Computed values

PBE+D3 predicts that B5 Ga1 N4 P2 (Amm2) (under an applied pressure of 4.5 GPa) has a mh* (harmonic average over directions) of 0.360 mₑ.
LDA gives Al4 Ni3 (C2/m) (ε_[010] = -0.5%, uniaxial) a DOS within ~0.2 eV of EF of 0.481 states/eV per atom, an energy relative to the unstrained structure of 0.133 meV/atom and a uniaxial stress (+ tensile, − compressive) of -0.508 GPa.
PBEsol gives barium iodide (BaI2) (Pnma) a lowest zone-centre optic mode frequency (negative when imaginary) of 24.79 cm⁻¹, an ε∞ (isotropic average) of 4.616 and a static refractive index n(0) averaged over directions of 2.148.
HSE06@PBE gives Cd1 Hg1 Mg2 Te4 (Cm) ((001)-plane biaxial strain: -1.5%) a computed lowest direct band-gap energy E_dir of 1.789 eV.